Computed values

## CsAlS2 (space group R-3m)
GGA-PBEsol results
electron effective mass: 0.43 m_e

## Hf3S5Te (space group P31m)
LAK results
electron effective mass: 0.61 m_e

## Rb2CuRhF6 (space group Fm-3m)
SCAN results
electron effective mass: 0.98 m_e

## Cd5 O1 Te4 (space group I-4m2, tetragonal), at 0.5 GPa
GGA-PBEsol results
electron effective mass: 0.05 m_e

## Bi2 Ga1 La1 O6 (space group R3, rhombohedral)
r2SCAN meta-GGA results
electron effective mass: 0.83 m_e

## In2 Mg1 Se2 Te2 (space group C2, monoclinic)
DFT-LDA results
electron effective mass: 0.13 m_e

## La2 N2 Se2 Ti1 (space group I4/mmm, tetragonal)
MGGAC results
remark: doubtful
electron effective mass: 0.33 m_e

## Mg1 Se3 Sr2 (space group P-3m1, trigonal)
r2SCAN meta-GGA results
electron effective mass: 0.41 m_e

## RhC6N6H3 (space group P-31m, trigonal), (0001) biaxial strain, ε = -2.4%
r2SCAN meta-GGA results
remark: doubtful
electron effective mass: 1.89 m_e

## C7H4F2Se (space group P21/m, monoclinic), at 0.5 GPa
r2SCAN+D3(BJ) results
remark: doubtful: the cell isn't fully relaxed
electron effective mass: 1.40 m_e

## In2 S3 (space group Cm, monoclinic)
GGA-PBEsol results
electron effective mass: 0.24 m_e

## C14H26PdO6 (space group P-1)
rVV10 results
remark: doubtful
electron effective mass: 5.72 m_e

## Ag2 Hf1 O6 Se1 (space group R3, rhombohedral)
r2SCAN meta-GGA results
electron effective mass: 0.37 m_e

## C1 O2 (space group P42/mnm, tetragonal)
sX-LDA results
electron effective mass: 0.68 m_e

## CHF3 (space group P63), at 8 GPa
HSE06+D3 results
remark: doubtful: two programs disagree under rVV10
electron effective mass: 3.30 m_e

## Cd3 Mg2 S3 Se2 (space group Imm2, orthorhombic)
mBJ results
electron effective mass: 0.26 m_e

## Ag2Bi2O2SSe (space group P4mm)
TASK results
electron effective mass: 0.26 m_e

## Al1 O8 Rb1 Se2 (space group P-3m1, trigonal), at 8 GPa
DFT-LDA results
electron effective mass: 0.51 m_e

## C8H18N4O6 (space group P21/c, monoclinic), at 0.5 GPa
r2SCAN+rVV10 results
electron effective mass: 4.40 m_e

## Ag4 Br1 Cl2 I1 (space group I-4, tetragonal)
AM05 results
electron effective mass: 0.24 m_e

## Ag2HgSiS3Se (space group Cm)
BEEF-vdW results
electron effective mass: 0.13 m_e

## Ir1 Sb1 Te1 (space group P213, cubic), (111) biaxial strain, ε = -1%
HSE06 hybrid DFT results
electron effective mass: 0.73 m_e

## C2H6N10O2 (space group P-1)
optB86b-vdW results
remark: doubtful
electron effective mass: 3.60 m_e

## Mn1 S1 (space group P42/mnm, tetragonal), at 7.5 GPa
r2SCAN meta-GGA results
remark: doubtful
electron effective mass: 1.61 m_e